Calculated properties

We ran r2SCAN on rhombohedral PbSi₅C₄Ge₂ (R3, #146) and found that its hole conductivity effective mass (directional harmonic mean) is 0.391 m₀.

We ran PBEsol on rhombohedral NiBi₂SnO₆ (R3, #146) (remark: doubtful) and found that its hole conductivity effective mass (directional harmonic mean) is 4.065 m₀.

We ran r2SCAN on a sheet of ZrMo2O8 (+0.5% biaxial strain in its plane) (remark: doubtful) and found that its hole conductivity effective mass (directional harmonic mean) is 5.814 m₀.

When rhombohedral Ga₅AlN₆ (R3, #146) (biaxially strained by -2.4% in the (0001) plane) is calculated with r2SCAN, the hole conductivity effective mass (directional harmonic mean) is 0.550 m₀, the energy relative to the unstrained structure is 19.75 meV per atom and the mean in-plane normal stress in the tension-positive convention is -11.93 GPa.